Simulation summary

1. FeSbSe4 [P-6m2, #187]: rev-vdW-DF2 average DOS within approximately ±0.2 eV of the Fermi level 0.606 states/eV per atom, spin polarisation near the Fermi level -27.57 %, maximum site-projected spin moment 1.937 Bohr magnetons
2. Mo2W3Si10 [C2/m, #12], +0.5% uniaxial strain parallel to [001]: GGA-PBEsol d_max from Si to its first coordination shell 2.632 Å, average transverse strain -0.092 %
3. Ga6Te3Se2S, ultrathin sheet, +2% in-plane biaxial strain: GGA-PBE (remark: doubtful) electron affinity χ 4.30 eV
4. TaCuO3 [Cmcm, #63]: GGA-PBE formation energy from the elements -1.97 eV atom⁻¹
5. YGa4InN6 [P3m1, #156], (0001) biaxial strain, ε = -1%: GLLB-SC electron effective mass m* 0.19 m_0
6. Sn4InPdAu2 [P2/m, #10], (001) biaxial strain, ε = +1.5%: WC average DOS within approximately ±0.2 eV of the Fermi level 0.430 states/eV per atom
7. Zn3Zr [I4/mmm, #139]: DFT-LDA average DOS within approximately ±0.2 eV of the Fermi level 0.350 states/eV per atom
8. AuGd2As4 [P-4m2, #115]: GGA-PBEsol formation energy from the elements -0.87 eV atom⁻¹
9. Pt4Si3Ge [Pm, #6]: r²SCAN average DOS within approximately ±0.2 eV of the Fermi level 0.223 states/eV per atom
10. HfSnS2Se2 [Pm], +2.4% biaxial strain in the (100) plane, other dimensions held: PBE+D3(BJ) avg. NN distance r_NN 2.595 Å, smallest first-neighbour distance of sulfur 2.512 Å
11. SbFeNi2O6 [R3], +2% biaxial strain in the (0001) plane: WC (remark: doubtful) average DOS within approximately ±0.2 eV of the Fermi level 0.379 states/eV per atom, spin polarisation near the Fermi level -99.95 %
12. FeSi-type ruthenium monosilicide: r²SCAN cell parameter a 4.708 Å, crystallographic density D_x 8.219 g/cm^3, avg. NN distance r_NN 2.380 Å, minimum nearest-neighbour distance for Ru 2.380 Å [expt.: a = 4.703 Å (FeSi type), density = 8.3 g/cm³ (cubic, T^4)]
13. PtMoWSi3 [Amm2, #38]: r²SCAN theoretical energy band gap 0.00 eV
14. Si2CGe [I-42d, #122]: GGA-PBEsol electron effective mass m* 0.23 m_0
15. FeMnLa2O6 [R-3, #148], +2% uniaxial strain parallel to [0001]: DFT-LDA (remark: not the ground state) magnetization M 0.10 Bohr magnetons per atom
16. Cd2B2O5 [P-1]: HSE06@PBE theoretical energy band gap 4.11 eV